First-principles data

DFT (r2SCAN) gives an O atom (bonded to 1 In, 1 Ga and 2 Zn; 2.98 Å from the defect) at an O vacancy (charge 0; the missing O was bonded to 1 In, 1 Ga and 1 Zn; nearest metals In at 1.9 Å, Zn at 2.0 Å, Ga at 2.0 Å, Zn at 3.2 Å and Zn at 3.3 Å) in amorphous In-Ga-Zn oxide (In:Ga:Zn = 1:1:4) (remark: not checked against measurements; a learned potential made the glass; it may ionize in a larger cell; with the core hole its sign may differ) an initial-state O 1s core-level binding energy shift relative to the O average in the defect-free film of -0.01 eV and a defect-induced initial-state shift in the O 1s binding energy of the same atom of 0.27 eV.

ωB97M-V//ωB97X-D3(BJ) gives the gas-phase dissociation RuMeCl⁻ → RuCl + CH3⁻ (remark: not checked against measurements) a dissociation energy (T = 0 K) of 4.20 eV.

harmonic transition-state theory on RPBE//rev-vdW-DF2 gives the reaction SiH2SiH2* → 2 SiH2* on Si-terminated C49-TiSi2(021) (axes a < c < b) (remark: the saddle has no imaginary mode on a rigid slab; an earlier saddle may be higher) a log10(k$_f$/s⁻¹) at 200 °C of 4.9, a log10(k$_f$/s⁻¹) at 300 °C of 6.3, a log10(k$_f$/s⁻¹) at 400 °C of 7.3 and a log10 k$_b$ (s⁻¹ per site, unit coverages) at 300 °C of 10.7.

r2SCAN+rVV10 predicts that a free-standing ZrO$_2$ slab (parent phase: monoclinic P21/c, orientation: (010), cation layers: 6) (with 1 × (O added as a peroxide) on each face per 27 Å² cell) (remark: not checked against measurements) has a percent change in the distance between cation planes 1 and 2 with respect to the bulk (counting inward from each surface and averaging the two) of -8.5 %, a percent change in the distance between cation planes 2 and 3 with respect to the bulk (counting inward from each surface and averaging the two) of 1.8 % and a percent change in the distance between cation planes 3 and 4 with respect to the bulk (counting inward from each surface and averaging the two) of -0.6 %.

DFT (r2SCAN) gives an O interstitial (O$_{i}$) in cubic GaAs a minimum O–As interatomic distance in charge state 0 of 1.79 Å and a minimum O–Ga interatomic distance in charge state -2 of 2.06 Å.

r2SCAN on HSE06 geometries predicts that a Zn vacancy complexed with Zn-site Al (V$_{Zn}$–Al$_{Zn}$) in wurtzite ZnO (charge 0, spin 1/2, about C1 symmetry, nucleus: Zn with 4 O at 1.94 to 2.00 Å, 2.0 Å from the atom with the most spin) has a ⁶⁷Zn quadrupolar coupling constant C$_Q$ of 14.3 MHz and a net unpaired spin inside the atomic Voronoi polyhedron of 0.011 electrons.

HSE06-D3(BJ)//r2SCAN+rVV10 predicts that MoCl5 adsorbed on a full inhibitor layer of trimethoxy(propyl)silane (bound by Si(nPr)(OMe)3 + H* → SiC5H13O2* + CH4O; 2.0 per nm²), less one molecule per cell, on amorphous TiO$_2$ with 4.1 OH/nm² (1.46 nm² cell) (remark: not checked against measurements; one patch of a glass that a learned potential made) has an energy change on adsorption of the intact molecule (negative if bound) of -1.59 eV.

ωB97M-V/C-PCM//B3LYP-D4 gives the breaking of the germanium-germanium bond in GeH$_2$F-GeH$_3$ (a molecular model of germanium) by the OH⁻ ion in water (3 further explicit waters, etchant at 1 mol/L, associative path) (remark: this method missed its lab check; no saddle was found, so a constrained structure stands in for it; in ωB97M-V/SMD it lies below a neighboring minimum, so is no barrier from that side) a Gibbs free energy of the first transition state (Ge-O bond formation) relative to the separated reactants at 25 °C of 32.6 kJ mol⁻¹.

r2SCAN on r2SCAN+rVV10 geometries predicts that adsorbed atomic O on (0001)-oriented crystalline SiO$_2$ (α-quartz) with 9.7 geminal surface hydroxyls per nm² (coverage 0.70 per nm²) (remark: at best metastable, as a reacted form is lower; a bond of the surface opens) has an adsorbate-induced VL shift vs. the surface before adsorption of 0.12 eV.

transition-state theory on rev-vdW-DF2//r2SCAN+rVV10 gives the reaction Si3H8(g) → Si2H5* + SiH3* (dissociative adsorption; Si2H5 goes to the Ge atom and SiH3 to the Si atom) at the two atoms of one dimer (bare Si and bare Ge) on otherwise H-passivated Si(001)-2×1 surface (2.36 nm² cell) (remark: r2SCAN+rVV10 missed its lab check on barriers) a log rate (base 10, s⁻¹ per free site) with the gas at 1 Torr as the initial state, at 400 °C of 1.2, a log rate (base 10, s⁻¹ per free site) with the gas at 1 Torr as the initial state, at 600 °C of 1.1, a log rate (base 10, s⁻¹ per free site) with the gas at 1 Torr as the initial state, at 800 °C of 1.0, a log rate (base 10, s⁻¹ per free site) with the gas at 1 Torr as the initial state, at 1000 °C of 1.0, a log10 of the rate coefficient in s⁻¹ for crossing the barrier out of the adsorbed state at 400 °C of 9.5 and a log10 of the rate coefficient in s⁻¹ for crossing the barrier out of the adsorbed state at 600 °C of 10.2.

LAK with a full core hole on r2SCAN geometries predicts that an O atom (neighbours Ga at 1.82 Å (which has 4 O), Zn at 1.92 Å (4 O), Zn at 1.93 Å (4 O)) in amorphous InGaZnO_x (In/Ga/Zn molar ratio 1/2/1) (defect-free, quenched sample 2, rearranged to a lower form, 1 eV broadening, energy scale calibrated to ZnO's measured peak) (remark: such values missed their lab check; a learned potential made the glass) has an O K-edge absorption onset at a cross section of 0.25 Mb of 532.24 eV, a centre of gravity of the oxygen K-edge X-ray absorption spectrum over 528–548 eV of 538.79 eV, a 1st peak energy in O K-XANES (of 4 peaks) of 534.3 eV, an energy of the 2nd of 4 peaks in the O K-edge XANES of 537.3 eV, a position of the 3rd of 4 oxygen K-edge X-ray absorption peaks of 541.1 eV and an O K-edge NEXAFS peak position (4th of 4) of 546.3 eV.

scalar-relativistic r2SCAN predicts that an isolated pair of neutral Ne and Na atoms (lowest electronic state found, the interaction energy over the bare nuclei's repulsion) (remark: not checked against measurements) has a screening function of the repulsive pair potential at 0.1 Å of 0.528, a screening function of the repulsive pair potential at 0.125 Å of 0.464, a screening function of the repulsive pair potential at 0.15 Å of 0.411, a screening function of the repulsive pair potential at 0.2 Å of 0.332, a screening function of the repulsive pair potential at 0.25 Å of 0.270 and a screening function of the repulsive pair potential at 0.3 Å of 0.217.

HSE06 on r2SCAN geometries predicts that an O atom (bonded to 2 In, 1 Ga and 1 Zn; 3.27 Å from the defect) at an O vacancy holding one H (charge +1; as H on metal; the missing O was bonded to 1 In, 1 Ga and 1 Zn; nearest metals In at 1.7 Å, Ga at 2.1 Å, Zn at 2.2 Å, Zn at 2.8 Å and Ga at 3.0 Å) in amorphous InGaZnO4 (cooled at 3 K/ps) (remark: such values missed their lab check; a learned potential made the glass) has an electric quadrupole coupling constant C_Q of the O-17 nucleus of -3.34 MHz.

scalar-relativistic MP2 gives an isolated pair of neutral Al and Hg atoms (lowest electronic state found, relative to the separate atoms) (remark: not checked against measurements) a pair potential V(r) at r = 1.2 Å of 55.02 eV, a pair potential V(r) at r = 1.3 Å of 36.37 eV, a pair potential V(r) at r = 1.4 Å of 24.18 eV, a pair potential V(r) at r = 1.5 Å of 16.15 eV, a pair potential V(r) at r = 1.6 Å of 10.78 eV and a pair potential V(r) at r = 1.8 Å of 4.710 eV.

harmonic transition-state theory on RPBE//rev-vdW-DF2 gives the reaction Mo(N(CH3)2)4* → Mo(N(CH3)2)3* + N(CH3)2* on Mo(110) precovered with 4.6 NH per nm² (1.75 nm² cell) (remark: may be too fast, as any rise to the separated fragments isn't counted; the reactant is unbound in this method, so this means little) a log10(k$_f$/s⁻¹) at 200 °C of 9.4, a log10(k$_f$/s⁻¹) at 300 °C of 9.9 and a log10(k$_f$/s⁻¹) at 400 °C of 10.3.

PBE0-D3(BJ)/SMD//B3LYP-D4 gives the reaction of the OH⁻ anion with GaCl$_2$(H$_2$O)–PH$_2$ (model compound for GaP) that cleaves the Ga–P linkage in water (3 further explicit waters, etchant at 1 mol/L, hydrolysis) (remark: this method missed its lab check; the change with temperature is unreliable; the metal has fewer neighbors than in many solids, so may react far more easily than its film; the metal may hold too few waters; ωB97M-V's barriers on metals are below measured ones) a log10 of the Eyring rate constant per bond (s⁻¹) at 80 °C and 1 M etchant of -3.2.